Calculated properties

| Compound | Space group | Theory | Result | measured |
|---|---|---|---|---|
| Lu2CI2 | P-3m1, trigonal | r2SCAN+rVV10 | theoretical minimum direct band gap 1.31 eV; theoretical electronic band gap Eg with SOC included 0.35 eV | - |
| Sb2Te3 | P-3m1, trigonal | HSE | theoretical minimum direct band gap 0.56 eV; theoretical electronic band gap Eg with SOC included 0.13 eV; theoretical spin-orbit-corrected direct band-gap energy 0.13 eV | Sb2Te3 (phase not stated): band gap 0.3 eV (thermal gap, slowly crystallized samples; zero gap also reported) |
| Mn2Ru3Al | Cmmm, orthorhombic | r²SCAN | Al quadrupolar coupling constant CQ (absolute value) 1.52 MHz; highest nuclear quadrupole resonance frequency of aluminum 0.451 MHz | - |
| double perovskite Sr2MnMoO6 | P2_1/c, monoclinic | r2SCAN+U | Weiss temperature -87 K | - |
| AgAuZn5 | P4/mmm, tetragonal | r²SCAN | cell volume per atom 16.1 Å3/atom | - |
| Hf4In2CN | P-3m1 | r²SCAN | bulk modulus B0 146 GPa | - |
| Ba8Rh3Au2 | C2/m, monoclinic | r²SCAN | ρλ figure of merit along the worst transport axis 55.6 ×10⁻¹⁶ Ω m²; degree of transport spin polarisation 5 % | - |
| Rb2ClF6 | I4/mmm | r2SCAN + spin-orbit coupling | magnetic anisotropy constant K 0.015 MJ/m³; magnetic anisotropy energy (MAE) 0.0050 meV per magnetic atom | - |